Calculated properties

## TiMo2NbSe8 [Pmm2], Te substituting for Se (next to 1 Mo and 2 Ti), 1 in 16
r2SCAN+rVV10 results
density of states within about 0.4 eV of the Fermi energy: 0.571 states/eV per atom

## SrZrO3 [No. 74]
vdW-DF-cx results
formation enthalpy: -3.59 eV per atom
experiment: SrZrO3 (Pnma): formation enthalpy -1767.3 kJ/mol (298 K)